Computed values

[r2SCAN on r2SCAN+rVV10 geometries] bare Ir(111), C atom (in C5H5; bonded to H and 2 C, and to Ir of the surface; C-C 1.49 Å, C-surface Ir 2.11 Å) of the adsorbed product of the step RuCp2 → Ru(C5H5)* + C5H5*, coverage 0.98 per nm² (remark: the product may have lower forms): Bader charge of C (ground state) = -0.06 e, Bader charge of C (with the core hole, counting its charge) = -1.07 e, adsorbate's gain of Bader electrons with the core hole (which overstates the charge transfer) = 0.91
[DFT (PBEsol)] Ge(100)-(2×1), with one H on each dimer atom, band of the rock of CH2 bonded to C and N (mixed with the rock of CH3 bonded to C; the lower in wavenumber of 2 such; 2 modes per cell) at the reacting site after the step Ge-H* + Hf(NEtMe)4 → Ge-Hf(NEtMe)3* + HNEtMe, 1.3 nm² cell (remark: the product may have lower forms): harmonic wavenumber (intensity-weighted mean) = 767 cm-1
[scalar-relativistic PBE0] free pair of neutral chlorine and cadmium atoms, lowest electronic state found, relative to the separate atoms (remark: not checked against measurements): interaction energy (2.2 Å apart) = -1.901 eV
[RPBE ΔSCF on r2SCAN+rVV10 geometries] clean Mo(110) surface, surface Mo atom (bonded to 10 Mo, and to O and N of the adsorbate; level with the adsorbate-free surface's top heavy atom) beside intact adsorbed NO, coverage 0.89 per nm²: core-level Mo 3d5/2 binding energy (from the Fermi level, calibrated to one measured line) = 228.02 eV, core-level Mo 3d5/2 binding-energy shift (relative to the substrate's own line) = 0.12 eV
[DFT (PBEsol)] (Mg, Hf) co-doped layered hexagonal GaN with 25% Mg and 25% Hf on the cation sites, layers held flat, stress-free, one quasi-random Ga24Mg12Hf12N48 cell (remark: the same calculation in HSE06 missed its lab check): theoretical band gap (counting any defect levels) = 1.54 eV
[HSE06 ΔSCF on r2SCAN+rVV10 geometries] β-Si3N4(0001) (6.0 NH2/nm², 6.0 NH/nm²), Cl atom (bonded to Zr; accepting an H bond from N; one of 3 alike) of intact adsorbed ZrCl4, coverage 0.67 per nm² (remark: its lab check passed, but had no case like this): core-level Cl 2p3/2 binding energy (from the vacuum level of the adsorbate-free surface, calibrated to one measured line) = 203.43 eV
[PBE0-D3(BJ)//ωB97X-D3(BJ)] gas-phase dissociative electron attachment e⁻ + CuCp(NMe3) → CuCp⁻ + NMe3 (remark: not checked against measurements; a structure keeps a stray imaginary mode): thermochemical threshold energy at 0 K = 0.67 eV
[rev-vdW-DF2//r2SCAN+rVV10] amorphous Ta2O5 film surface with an areal OH density of 4.7/nm², bis(acetylacetonato)dioxomolybdenum adsorbed, 1.27 nm² cell (remark: not checked against measurements; one patch of a glass that a learned potential made; the slab has a lower form): molecular adsorption energy (negative if bound) = -1.65 eV
[DFT (PBEsol)] HfO2 (Pca2₁) doped with Si at 6.25% of the cation sublattice, (111) film at -1% biaxial strain, one quasi-random Hf30Si2O64 cell, uniform polarization reversal with oxygen crossing the cation planes, through Pbcm (remark: not checked against measurements): switching barrier = 176.1 meV per formula unit, energy of the reversed state relative to the start, with the dopants left in place = -6.8 meV per formula unit, spontaneous polarization (half the charge switched along c) = 81.1 μC/cm²
[rev-vdW-DF2] CH3CC on Ni/Si-terminated NiSi(111) (remark: this method missed its lab check): formation energy (against CH4(g) and H2(g)) = 3.43 eV
[PBEsol (partly with r2SCAN force constants) + T-matrix and Boltzmann transport] 4H-SiC, interstitial Ni (Ni(i)), 4H polytype, neutral, 1e20 defects/cm³ (remark: the same calculation in r2SCAN missed its lab check; from a small supercell, whose images affect the defect strongly): mean phonon-defect scattering rate from the force-constant change alone (2 THz) = 0.077 ns⁻¹, mean phonon-defect scattering rate from the force-constant change alone (3 THz) = 0.42 ns⁻¹, mean phonon-defect scattering rate from the force-constant change alone (4 THz) = 1.4 ns⁻¹, mean phonon-defect scattering rate from the force-constant change alone (6 THz) = 9.4 ns⁻¹, mean phonon-defect scattering rate from the force-constant change alone (8 THz) = 46 ns⁻¹, mean phonon-defect scattering rate from the force-constant change alone (12 THz) = 49 ns⁻¹
[CCSD(T)//PBE0-D3(BJ)] gas-phase reaction GeH2Me2 → GeHMe2 + H: bond dissociation enthalpy at 298 K = 360.4 kJ/mol
[RPBE//rev-vdW-DF2] the reaction Co(acac)3(g) + 3 Al(CH3)2Cl(g) → CoAl(s) + 1/2 AlCl3(g) + 3/2 AlCl(g) + 21/4 C2H4(g) + 6 CO(g) + 9/2 CH4(g), acac: acetylacetonate (remark: this method missed its lab check, putting depositions too far uphill): electronic reaction energy = 7.09 eV, reaction free energy with each gas at 1 bar (200 °C) = -3.18 eV, reaction free energy with each gas at 1 bar (300 °C) = -5.12 eV, reaction free energy with each gas at 1 bar (400 °C) = -7.03 eV
[LAK on r2SCAN geometries] InGaZnO4 (R3m) with Ge on 25% of the Ga sites (3.1×10²¹ cm⁻³), crystal with Ga and Zn in separate layers, periodic array of neutral dopants, at the undoped r2SCAN lattice, no spin-orbit coupling (remark: the same calculation in HSE06 missed its lab check): theoretical change in the band gap on doping (between the host-like band edges) = -0.149 eV
[ωB97M-V/C-PCM//B3LYP-D4] aqueous cleavage of the Si-O bond of Si(OH)2(O⁻)-OSiH3 (a cluster model of SiO2 in an alkali) by water (helped by H3PO4), 3 further explicit waters, etchant at 1 mol/L, associative path (remark: this method missed its lab check; the change with temperature is unreliable): log10 of the Eyring rate per bond in s⁻¹ (80 °C, 1 mol/L of etchant) = 3.9, log10 of the Eyring rate per bond in s⁻¹ (160 °C, 1 mol/L of etchant) = 5.5
[LAK + Boltzmann transport with a constant mean free path] Mo6SnS8 (R-3), r2SCAN structure (remark: the same calculation in r2SCAN missed its lab check; the mean Hall coefficient's sign depends on the scattering that is assumed): ordinary weak-field Hall coefficient at 295 K (negative if electron-like) (field along a) = 2.29 ×10⁻¹⁰ m³/C, ordinary weak-field Hall coefficient at 295 K (negative if electron-like) (field along c) = 3.38 ×10⁻¹⁰ m³/C, ordinary weak-field Hall coefficient at 295 K (negative if electron-like) (averaged over directions) = 2.65 ×10⁻¹⁰ m³/C
[ωB97M-V//ωB97X-D3(BJ)] gas-phase dissociative electron attachment e⁻ + RhMeCl2 → RhCl2⁻ + CH3 (remark: not checked against measurements; a ground state's spin is unsure): thermochemical threshold energy at 0 K = -1.53 eV
[DD-PBE0 on HSE06 geometries] 2H-AlN, Ge at the N position (Ge(N)), charge +1, spin 1, about Cs symmetry, nucleus: Al with 4 N at 1.86 to 1.93 Å, 4.71 Å from the atom with the most spin, mean of 2 alike (remark: the sign means little, as η is near 1): quadrupole coupling eQVzz/h of ²⁷Al = -5.83 MHz
[scalar-relativistic PBE0] free pair of neutral beryllium and ruthenium atoms, lowest electronic state found, relative to the separate atoms (remark: not checked against measurements): interaction energy (0.4 Å apart) = 724.8 eV, interaction energy (0.45 Å apart) = 520.6 eV, interaction energy (0.5 Å apart) = 382.8 eV, interaction energy (0.6 Å apart) = 219.1 eV, interaction energy (0.7 Å apart) = 130.3 eV, interaction energy (0.8 Å apart) = 77.74 eV
[optB88-vdW//rev-vdW-DF2] the reaction Al(N(CH3)2)2(Me-amd)* → Al(N(CH3)2)(Me-amd)* + N(CH3)2* on Al-terminated θ-CuAl2(001), Me-amd: N,N'-dimethylacetamidinate (remark: this method puts whole depositions too far uphill): reaction energy (each species adsorbed separately) = 0.21 eV
[DFT (PBEsol)] supported Mo_2 cluster on a single layer of WSe2, unreacted with the surface (remark: the same calculation in r2SCAN+rVV10 missed its lab check; rests on an intact structure that is metastable against reacting with the surface): energy of the heaped or upright form less the flat-lying form = 0.20 eV
[RPBE//r2SCAN+rVV10] bulk Co (P63/mmc), etch reaction Co(s) + H(Me2amd)(g) → Co(Me2amd)(g) + 0.5 H2(g) (Me2amd = N,N'-dimethylacetamidinate) (remark: only r2SCAN+rVV10 has a lab check's verdict): overall reaction energy per atom removed = 3.42 eV
[HSE06 on r2SCAN geometries] amorphous InGaZnO_x (In/Ga/Zn molar ratio 4/2/3), O atom (bonded to 3 In and 1 Ga; 3.34 Å from the defect) at interstitial H (charge -1; as a hydroxyl; nearest metals In at 2.6 Å, In at 2.8 Å, Zn at 2.8 Å, In at 2.9 Å and Zn at 3.0 Å) (remark: such values missed their lab check; a learned potential made the glass; it may ionize in a larger cell; metals trap two of the electrons, and in HSE06 such forms are almost never as stable as charge +1): quadrupole coupling C_Q of ¹⁷O = 2.55 MHz
[r2SCAN meta-GGA] ZB Al0.67Sc0.33N:Ca,O (2.08% of cations replaced by Ca, 2.08% of anions by O), stress-free, one quasi-random Al31Sc16CaN47O cell (remark: not checked against measurements): energy relative to the wurtzite phase = 113.1 meV per formula unit
[PBE0-D3(BJ)//ωB97X-D3(BJ)] gaseous Mo(NH2)4, name: tetraamidomolybdenum: electronic energy of the triplet relative to the singlet = 0.25 eV
[a mean-field microkinetic model on RPBE//rev-vdW-DF2 (worse than guessing on published processes)] thermal ALD of NiSi2 on Si-terminated NiSi2(111) from NiCp(NO), then Si2Cl6, then H2, doses: 10 Pa for 2 s then 100 Pa for 10 s then 100 Pa for 10 s, with 5 s purges (remark: this model missed its lab check; growth from the precursor alone may be false; the model has no sink for the precursor's carbon, so any that stays limits growth; some by-products' volatility is assumed; saturation is unsure, as dense layers rebuild the surface; no growth of NiSi2, with solid Si3N4 favoured; that may be false, as this functional puts deposition too far uphill): net Ni growth per cycle (200 °C) = 0.00 atoms/nm², net Si growth per cycle (200 °C) = 0.00 atoms/nm²
[r2SCAN + a Boltzmann size-effect model] PdLa (Cmcm), (001) top surface, current along [100], single crystal with fully diffuse surfaces (remark: not checked against measurements; its bulk resistivity comes from a calculation that missed its lab check): square-wire resistivity at 295 K (5 nm wide) = 42.3 μΩ cm, square-wire resistivity at 295 K (10 nm wide) = 32.5 μΩ cm, square-wire resistivity at 295 K (20 nm wide) = 27.7 μΩ cm
[transition-state theory on ωB97M-V//r2SCAN+rVV10 with a CCSD(T) cluster correction] α-cristobalite SiO2(101) with 4.9 single silanols per nm², reaction O-SiH(NMe2)2* → O-SiH(NMeCH2)* + HNMe2 (hydrogen transfer between ligands; following O-H* + SiH(NMe2)3 → O-SiH(NMe2)2* + HNMe2; the grafted Si is bonded to one O of the surface), 1.63 nm² cell (remark: not checked against measurements; a lower path may exist): log10 of the rate constant of crossing the barrier in s⁻¹ (100 °C) = -23.1, log10 of the rate constant of crossing the barrier in s⁻¹ (200 °C) = -15.6, log10 of the rate constant of crossing the barrier in s⁻¹ (300 °C) = -10.7, log10 of the rate constant of crossing the barrier in s⁻¹ (400 °C) = -7.2
[r2SCAN meta-GGA] amorphous InGaZnO_x (In/Ga/Zn molar ratio 2/2/1), O atom (bonded to 3 In at 2.04 to 2.13 Å), defect-free, quenched sample 5 (remark: such values missed their lab check; a learned potential made the glass): quadrupole coupling C_Q of ¹⁷O = 4.89 MHz, field-gradient asymmetry η = 0.81
[PBE0-D3(BJ)/SMD//B3LYP-D4 with no outer waters and a literature proton hydration energy] the aqueous equilibrium [Ga(C4H4O6)(H2O)4]⁺ ⇌ [Ga(C4H3O6)(H2O)3] + H2O + H⁺, ligand, in any protonation state: L-tartrate (remark: the same calculation in ωB97M-V/SMD missed its lab check; the method's mean absolute error on like measurements is 4.1 log units): pKa at 25 °C = 1.0
[ωB97M-V/SMD//B3LYP-D4 with 12 explicit outer waters] the aqueous equilibrium [Zn(C2H8N2)(H2O)4]²⁺ ⇌ [Zn(C2H8N2)(OH)(H2O)3]⁺ + H⁺, ligand, in any protonation state: ethylenediamine (remark: this method missed its lab check; the method's mean absolute error on like measurements is 1.6 log units): pKa at 25 °C = 9.9, standard Gibbs energy of reaction at 25 °C = 56.7 kJ/mol
[PBE0-D3(BJ)] the gas-phase reaction AlMe2(NSi2H6) → AlMe2 + NSi2H6, NSi2H6: disilylamido: Al-N distance to the leaving ligand in the reactant = 1.808 Å, total Wiberg-Mayer bond order to the leaving ligand = 0.82, relaxed force constant of the bond that breaks = 312 N/m, Bader charge on the leaving ligand in the reactant = -0.83 e, electronic dissociation energy to unrelaxed fragments = 487 kJ/mol